DFT results

- trigonal C$_2$Cs$_2$Pt in P-3m1, +4.5% uniaxial strain parallel to [0001]: PBE (remark: doubtful) electron effective mass m* 0.50 m0
- orthorhombic Al$_3$IrNbRu$_4$Ti in Amm2, (100) biaxial strain, ε = -1.5%: vdW-DF-cx (remark: doubtful) mean density of states in a window of roughly ±0.2 eV centred on E$_F$ 0.397 states/eV per atom